Compound  Case  Functional  Remark  Activation barrier (from the adsorbed state) [eV]  Transition-state energy (relative to the separated reactants) [eV]  Reverse barrier (from the adsorbed products) [eV]  Overall barrier (largest rise from any state to a later one, desorption included) [eV]
α-cristobalite SiO2(101) with 4.9 single silanols per nm²  reaction O-Mg(C5H5)* + H2 → O-MgH* + CpH (co-reactant's ligand exchange; following O-H* + MgCp2 → O-Mg(C5H5)* + CpH; the grafted Mg is bonded to one O and one OH of the surface), 1.63 nm² cell  rev-vdW-DF2//r²SCAN+rVV10  r2SCAN+rVV10 missed its lab check on barriers  1.07  1.02  0.41  1.26